DFT results

According to DFT-r2SCAN, Ti8GeSb2 in C2/m has a Sb 5s PDOS per atom integrated over occupied states of 1.5, an occupied Sb 5s band center relative to the Fermi level of -10.67 eV, a Sb 5p PDOS per atom integrated over occupied states of 3.7 and an occupied Sb 5p band center relative to the Fermi level of -4.17 eV. At the r2SCAN+rVV10 level, the silver phosphide AgP15 in P-1 shows an average volume per atom of 20.3 Å^3/atom. According to r2SCAN+rVV10, C8HN4O2Rb in P21/c has an average QTAIM atomic volume of Rb of 25.5 Å^3, an average QTAIM atomic volume of C of 8.4 Å^3, an average QTAIM atomic volume of O of 18.3 Å^3, an average QTAIM atomic volume of N of 19.5 Å^3 and an average QTAIM atomic volume of H of 3.2 Å^3. At the DFT-r2SCAN level, the yttrium copper selenide Y6CuSe5 in C2/m shows a dNN(Y–Cu) of 2.74 angstrom and a dNN(Y–Se) of 2.89 angstrom.